Computed values

the gas-phase reaction Hf(tBu)4 → Hf(tBu)3 + tBu was studied in a collision-limit estimate on ωB97M-V//PBE0-D3(BJ) (remark: not checked against measurements; the functionals disagree widely), where its log10 of an upper bound on the high-pressure rate constant in s⁻¹ (200 °C) equals -11.2, its log10 of an upper bound on the high-pressure rate constant in s⁻¹ (300 °C) equals -5.5 and its log10 of an upper bound on the high-pressure rate constant in s⁻¹ (400 °C) equals -1.5.

Within a collision-limit estimate on ωB97M-V//PBE0-D3(BJ), the gas-phase reaction InF3(thf) → InF3 + THF (thf: tetrahydrofuran) (remark: not checked against measurements) is found to have a log10 of an upper bound on the high-pressure rate constant in s⁻¹ (200 °C) of 3.7, a log10 of an upper bound on the high-pressure rate constant in s⁻¹ (300 °C) of 6.1 and a log10 of an upper bound on the high-pressure rate constant in s⁻¹ (400 °C) of 7.8.